Calculated properties

- quartz (silicon(IV) oxide) (P3_221), C_O, charge +1, spin 1/2, about C1 symmetry, nucleus: O with 1 C at 1.38 Å and 1 Si at 1.67 Å, 1.38 Å from the atom with the most spin: PBEsol on HSE06 geometries (remark: this charge is never the stable one) isotropic ¹⁷O hyperfine coupling a -7.63 MHz, axial ¹⁷O hyperfine coupling b (A∥ = a + 2b) -27.2 MHz, quadrupole coupling eQVzz/h of ¹⁷O -9.57 MHz, net spin on the atom (in its Voronoi cell) 0.158 electrons
- Be replacing Al at the 180° (21-30) DW in wurtzite-phase AlN, IDB* inversion domain boundary, kinks every 2½ unit cells, wall step by motion of these kinks, defect charge -1, 1 defect per 82 Å² of wall: HSE06 on r2SCAN+rVV10 geometries (remark: not checked against measurements) barrier for the same area of wall without the defect 1.011 eV
- amorphous Al2O3 with 7.2 OH/nm², reaction Mo(CO)6 → Mo(CO)5* + CO at a full inhibitor layer of hexafluoroacetylacetone (enol) (bound by Hhfac + OH* → C5HO2F6* + H2O; 2.7 per nm²), less one molecule per cell,, at a gas pressure of 10 Pa, in a 1.11 nm² simulation cell: transition-state theory on optB88-vdW//r2SCAN+rVV10 (remark: not checked against measurements; an unconfirmed saddle; one patch of a glass that a learned potential made; the slab has a lower form; with estimated vibrations) log10 of the rate constant of the reaction from the adsorbed state in s⁻¹ (250 °C) -7.0
- reaction Ru(PhEt)(chd)* + O* → Ru(cyclo[CH2CHCHCHCHCH])(PhEt)* + OH* on Ru(10-15), PhEt: ethylbenzene, chd: 1,3-cyclohexadiene: harmonic transition-state theory on optB88-vdW//rev-vdW-DF2 (remark: the same calculation in rev-vdW-DF2 missed its lab check on barriers; a bond is so stretched that an adsorbate may be little more than its pieces; the barrier may be far too high, as the path may not begin at the reactant's lowest pose) log10 of the forward rate constant in s⁻¹ (200 °C, per site at unit coverages) -2.8, log10 of the forward rate constant in s⁻¹ (300 °C, per site at unit coverages) -0.1, log10 of the forward rate constant in s⁻¹ (400 °C, per site at unit coverages) 1.9
- amorphous SiC:H with a hydrogen content of 42 at.% (simulation cell Si40C44H60), reaction Si-H + NH3 → Si-NH2 + H2 of one molecule with one Si-H bond, at one 1.5 Å bond picked for a low product, with the attacked Si bonded to 1 H and 3 C, and the leaving H to 1 Si, with the molecule beside it, before it reacts: r2SCAN+rVV10 (remark: the glass is a bond-switching model; other bonds change too) distance from the attacked Si to the leaving H 1.50 Å, distance from the attacked Si to the molecule's N 3.29 Å, distance from the molecule's N to the transferred H 1.02 Å, distance from the leaving H to the transferred H 2.75 Å
- IGZO (ZnInGaO4) (R3m), Ti_In, ordered host, defect charge +1, carrier scattering of phonons omitted, direction-averaged: HSE06 (partly with r2SCAN force constants) + T-matrix and Boltzmann transport (remark: the same calculation in r2SCAN missed its lab check on dopants that give free carriers; the defect's scattering is probably a little low; the change in the bonds probably reaches beyond the atoms calculated; the real, disordered material conducts heat much less well) lattice thermal conductivity at 300 K (1e17 defects/cm³) 25.4 W/(m K), lattice thermal conductivity at 300 K (1e18 defects/cm³) 25.4 W/(m K), lattice thermal conductivity at 300 K (1e19 defects/cm³) 25.0 W/(m K), lattice thermal conductivity at 300 K (1e20 defects/cm³) 22.4 W/(m K), lattice thermal conductivity at 300 K (1e21 defects/cm³) 15.3 W/(m K)
- clean (111) surface of iridium, C atom (bonded to H, C and N, and to Ir of the surface; one of 2 alike) of intact adsorbed pyrrole, adsorbate coverage of 0.98 per nm²: RPBE ΔSCF on r2SCAN+rVV10 geometries (remark: not checked against measurements) core-level C 1s binding-energy shift (relative to C bonded to H, N and C in gaseous pyrrole, after adding the adsorbate-free surface's work function) 0.10 eV
- amorphous In-Zn-O with In:Zn = 1:1, In atom (neighbours O at 2.10, 2.18, 2.18, 2.19, 2.27 and 2.42 Å; nearest metal In at 3.23 Å; 3.53 Å from the defect) at an O vacancy (charge +2; the missing O was bonded to 3 In and 1 Zn; nearest metals In at 2.1 Å, Zn at 2.5 Å, In at 2.6 Å, In at 2.6 Å and In at 3.5 Å): DFT (r2SCAN) (remark: such values missed their lab check, which had only other elements; a learned potential made the glass; includes a lasting rearrangement of the glass) quadrupole coupling C_Q of ¹¹⁵In 218 MHz, field-gradient asymmetry η 0.26